1. PbCdSSe [P3m1]: PW91 hole mass (harmonic mean over directions) 0.709 m_e
2. Cs2AgYCl6 [Fm-3m], on the lattice of Cs2NaYCl6: PBEsol hole mass (harmonic mean over directions) 0.864 m_e
3. RbCs2AsBr6 [Fm-3m]: LAK hole mass (harmonic mean over directions) 1.139 m_e
4. ordered Zr0.25Ti0.75O2 [P-4m2], pressure: 12 GPa: GFN1-xTB (tight binding) (remark: doubtful) hole mass (harmonic mean over directions) 1.118 m_e
5. NbLaO4 [P-4m2], fixed LuNbO4 cell: PBEsol hole mass (harmonic mean over directions) 1.076 m_e
6. vacancy-ordered double perovskite PdCs2Cl6: PBE (remark: doubtful) hole mass (harmonic mean over directions) 2.494 m_e
7. TeBr2 [P4_2/mnm]: r2SCAN+D3(BJ) hole mass (harmonic mean over directions) 1.063 m_e
8. Ga2InLuO6 [P-3m1]: PBEsol hole mass (harmonic mean over directions) 2.341 m_e